Calculated properties

1. the gas-phase dissociative ionization e⁻ + Zr(NH2)2(NMe2) → Zr(NH2)2 + NMe2⁺ + 2 e⁻: PBE0-D3(BJ)//ωB97X-D3(BJ) (remark: not checked against measurements; a ground state's spin is unsure; the ion is taken intact, though it has a lower isomer) thermochemical reaction threshold ΔE(0 K) 12.63 eV
2. gas-phase ion-pair formation e⁻ + WO2(OH)(OtBu) → WO2(OH)⁻ + OtBu⁺ (rearranged) + e⁻: ωB97M-V//ωB97X-D3(BJ) (remark: not checked against measurements) thermochemical reaction threshold ΔE(0 K) 8.41 eV
3. gas-phase DEA reaction GaH₃(PH₃) + e⁻ → GaH₂(PH₃)⁻ + H: B2GP-PLYP-D3(BJ)//ωB97X-D3(BJ) (remark: not checked against measurements) thermochemical reaction threshold ΔE(0 K) 2.49 eV
4. the gas-phase ion-pair formation e⁻ + SiOF(OH) → SiF(OH)⁺ + O⁻ + e⁻: CCSD(T)//ωB97X-D3(BJ) (remark: not checked against measurements) thermochemical reaction threshold ΔE(0 K) 13.99 eV
5. dissociative electron attachment to gas-phase Si(SiH₃)Cl₂ yielding Cl⁻ and Si(SiH₃)Cl: ωB97M-V//ωB97X-D3(BJ) (remark: not checked against measurements) thermochemical reaction threshold ΔE(0 K) -0.11 eV
6. gas-phase reaction e + PtO → O⁺ + Pt + 2e: PBE0-D3(BJ)//ωB97X-D3(BJ) (remark: not checked against measurements; includes a large, rough spin-orbit shift; a ground state's spin is unsure) thermochemical reaction threshold ΔE(0 K) 17.75 eV
7. gas-phase ion-pair formation e⁻ + SnMe(SiH3) → SnMe⁺ + SiH3⁻ + e⁻: r2SCAN-D4//ωB97X-D3(BJ) (remark: not checked against measurements) thermochemical reaction threshold ΔE(0 K) 7.65 eV
8. CF₃⁻ + Si(CF₃)₃ fragmentation channel in DEA to gaseous Si(CF₃)₄: r2SCAN-D4//ωB97X-D3(BJ) (remark: not checked against measurements) thermochemical reaction threshold ΔE(0 K) 1.74 eV
9. gas-phase dissociative ionization e⁻ + SiH3(NMe2) → SiH2(NMe2) + H⁺ + 2 e⁻: r2SCAN-D4//ωB97X-D3(BJ) (remark: not checked against measurements) thermochemical reaction threshold ΔE(0 K) 17.16 eV
10. gas-phase ion-pair formation e⁻ + SiMe(NHMe) → SiMe⁻ + NHMe⁺ (rearranged) + e⁻: ωB97M-V//ωB97X-D3(BJ) (remark: not checked against measurements) thermochemical reaction threshold ΔE(0 K) 9.59 eV
11. gas-phase dissociative ionization e⁻ + ZnCl(StBu) → ZnCl + StBu⁺ (rearranged) + 2 e⁻: r2SCAN-D4//ωB97X-D3(BJ) (remark: not checked against measurements) thermochemical reaction threshold ΔE(0 K) 9.57 eV
12. gas-phase DI channel e⁻ + BH(NH₃) → 2e⁻ + B(NH₃)⁺ + H: ωB97M-V//ωB97X-D3(BJ) (remark: not checked against measurements; a ground state's spin is unsure) thermochemical reaction threshold ΔE(0 K) 9.44 eV
13. the gas-phase dissociative ionization e⁻ + InMe2(O2CH) → InMe2 + O2CH⁺ (rearranged) + 2 e⁻: ωB97M-V//ωB97X-D3(BJ) (remark: not checked against measurements) thermochemical reaction threshold ΔE(0 K) 12.18 eV
14. gas-phase DEA reaction TeF₂ + e⁻ → TeF⁻ + F: ωB97M-V//ωB97X-D3(BJ) (remark: not checked against measurements) thermochemical reaction threshold ΔE(0 K) 1.50 eV
15. dissociative ionization of gaseous InH₃(AsH₃) into InH₂(AsH₃) + H⁺ + 2 e⁻ by electron impact: PBE0-D3(BJ)//ωB97X-D3(BJ) (remark: not checked against measurements) thermochemical reaction threshold ΔE(0 K) 16.60 eV
16. gas-phase ion-pair formation e⁻ + SiH2(py) → SiH(py)⁺ + H⁻ + e⁻, py: pyridine: PBE0-D3(BJ)//ωB97X-D3(BJ) (remark: not checked against measurements) thermochemical reaction threshold ΔE(0 K) 8.40 eV
17. gas-phase dissociative ionization e⁻ + Mo(CO)4(CNMe) → Mo(CO)3(CNMe)⁺ + CO + 2 e⁻, CNMe: methyl isocyanide: B2GP-PLYP-D3(BJ)//ωB97X-D3(BJ) (remark: not checked against measurements) thermochemical reaction threshold ΔE(0 K) 9.09 eV
18. the gas-phase dissociative ionization e⁻ + CF3OCHF2 → CF3OCF2 + H⁺ + 2 e⁻, parent molecule: difluoromethyl trifluoromethyl ether: r2SCAN-D4//ωB97X-D3(BJ) thermochemical reaction threshold ΔE(0 K) 17.81 eV
19. the gas-phase dissociative ionization e⁻ + PMe2(NHtBu) → PMe2⁺ + NHtBu + 2 e⁻: PBE0-D3(BJ)//ωB97X-D3(BJ) (remark: not checked against measurements) thermochemical reaction threshold ΔE(0 K) 11.07 eV
20. the gas-phase dissociative ionization e⁻ + CH3CF3 → CH3CF2⁺ + F + 2 e⁻, parent molecule: 1,1,1-trifluoroethane: PBE0-D3(BJ)//ωB97X-D3(BJ) thermochemical reaction threshold ΔE(0 K) 13.04 eV
21. gas-phase electron-impact dissociative ionization Ni(allyl) + e⁻ → Ni⁺ + allyl + 2e⁻: ωB97M-V//ωB97X-D3(BJ) (remark: not checked against measurements; unsure, as CCSD(T) disagrees) thermochemical reaction threshold ΔE(0 K) 9.51 eV
22. dipolar dissociation (DD) channel e⁻ + GaH₃(OH₂) → H⁻ + [GaH₂(OH₂)]⁺ + e⁻ (gas phase): ωB97M-V//ωB97X-D3(BJ) (remark: not checked against measurements) thermochemical reaction threshold ΔE(0 K) 8.48 eV
23. gas-phase dissociative ionization e⁻ + SnCl2(NMe2)2 → SnCl2(NMe2) + NMe2⁺ + 2 e⁻: ωB97M-V//ωB97X-D3(BJ) (remark: not checked against measurements; a ground state's spin is unsure; the ion is taken intact, though it has a lower isomer) thermochemical reaction threshold ΔE(0 K) 10.96 eV
24. gas-phase reaction e + MgCl → Cl⁺ + Mg + 2e: r2SCAN-D4//ωB97X-D3(BJ) (remark: not checked against measurements) thermochemical reaction threshold ΔE(0 K) 16.56 eV
25. the gas-phase dissociative ionization e⁻ + ZnCp2 → ZnCp + Cp⁺ + 2 e⁻: r2SCAN-D4//ωB97X-D3(BJ) (remark: not checked against measurements) thermochemical reaction threshold ΔE(0 K) 10.58 eV
26. gas-phase ion-pair formation e⁻ + Mo(CO)4(SMe2) → Mo(CO)3(SMe2)⁻ + CO⁺ + e⁻: ωB97M-V//ωB97X-D3(BJ) (remark: not checked against measurements) thermochemical reaction threshold ΔE(0 K) 14.90 eV
27. gas-phase dissociative ionization e⁻ + SnCl4(py) → SnCl4 + pyridine⁺ + 2 e⁻, py: pyridine: ωB97M-V//ωB97X-D3(BJ) (remark: not checked against measurements) thermochemical reaction threshold ΔE(0 K) 9.79 eV
28. ionizing electron–Al(GeH₃)Cl₂ collision in the gas phase that yields the AlCl₂ cation, a neutral GeH₃ fragment and 2 free electrons: CCSD(T)//ωB97X-D3(BJ) (remark: not checked against measurements) thermochemical reaction threshold ΔE(0 K) 10.81 eV
29. gas-phase dissociative electron attachment e⁻ + Ta(O)Me3 → TaMe3⁻ + O: r2SCAN-D4//ωB97X-D3(BJ) (remark: not checked against measurements; a ground state's spin is unsure) thermochemical reaction threshold ΔE(0 K) 8.55 eV
30. gas-phase dissociative ionization e⁻ + TiCpF → TiCp⁺ + F + 2 e⁻: CCSD(T)//ωB97X-D3(BJ) (remark: not checked against measurements) thermochemical reaction threshold ΔE(0 K) 12.38 eV
31. gas-phase DI channel e⁻ + TeBr(NH₂) → 2e⁻ + Te(NH₂)⁺ + Br: CCSD(T)//ωB97X-D3(BJ) (remark: not checked against measurements; a ground state's spin is unsure) thermochemical reaction threshold ΔE(0 K) 10.39 eV
32. the gas-phase dissociative ionization e⁻ + AlMe3 → AlMe2 + CH3⁺ + 2 e⁻: PBE0-D3(BJ)//ωB97X-D3(BJ) (remark: not checked against measurements) thermochemical reaction threshold ΔE(0 K) 13.37 eV